Simulation summary

| compound | theory | remark | result |
|---|---|---|---|
| the reaction SiH3SiH2* → SiH3* + SiH2* on Si-terminated TiSi(210) (axes b < c < a) | RPBE//rev-vdW-DF2 | - | activation barrier from the adsorbed reactant 0.88 eV |
| CH2CHCHC(a) → CHCHCHC(a) + H(a) on Al3Sc(111)-Al/Sc | optB88-vdW//rev-vdW-DF2 | the same calculation in rev-vdW-DF2 missed its lab check | activation barrier from the adsorbed reactant 0.86 eV |
| formation of AlCl2* and N(CH3)2* from Al(N(CH3)2)Cl2* on the RuAl(100) surface terminated by aluminum | r2SCAN+rVV10//rev-vdW-DF2 | the same calculation in rev-vdW-DF2 missed its lab check | activation barrier from the adsorbed reactant 1.47 eV; energy of the transition state relative to the gas-phase reactant -1.59 eV |
| AlH2Cl(a) → AlHCl(a) + H(a) on the W(110) facet | rev-vdW-DF2 | this method missed its lab check | activation barrier from the adsorbed reactant 0.02 eV; energy of the transition state relative to the gas-phase reactant -3.35 eV |
| CH3CH2I(a) → CH2CH2I(a) + H(a) on the Ru(0001) facet | RPBE//rev-vdW-DF2 | the saddle is mainly another motion than the bond's breaking; a reactant or product has no intact minimum; further bonds break past the saddle | activation barrier from the adsorbed reactant 0.17 eV; energy of the transition state relative to the gas-phase reactant -0.28 eV |
| decomposition of adsorbed Al(N(CH3)2)2Br to adsorbed Al(N(CH3)2)Br and adsorbed N(CH3)2 on the Al-terminated (110) surface of γ-TiAl | rev-vdW-DF2 | this method missed its lab check | activation barrier from the adsorbed reactant 0.80 eV; energy of the transition state relative to the gas-phase reactant -2.07 eV |
| the reaction POF3* → PF2O* + F* on Rh(211) | rev-vdW-DF2 | this method missed its lab check | activation barrier from the adsorbed reactant 0.21 eV; energy of the transition state relative to the gas-phase reactant -0.65 eV |
| elementary step SiH2Cl* + * → SiH2* + Cl* on CoSi2(111) with Si termination | RPBE//rev-vdW-DF2 | - | activation barrier from the adsorbed reactant 0.31 eV |